* tetragonal VNi3(112) on cubic PbSe(111): r2SCAN+rVV10 (remark: this method failed a lab check: work of separation) interface separation energy 1.52 J m-2